Compound  Symmetry  Case  Theory  Remark  Calculated width of the largest electronic gap close to EF [eV]  Calculated energy gap between occupied and unoccupied states [eV]  experiment
Sn₃SiO₈  Cmmm, orthorhombic  neutral vacant Sn site (site 2 of 2), 24 atoms/cell  DFT (PBE)  doubtful  1.218  0.000  -
CrO3  Ama2  under -1.2% of biaxial strain in the (001) plane  hybrid DFT (HSE06)  -  3.242  3.242  unstrained CrO3 (Ama2): optical gap 2.0 eV (crystalline)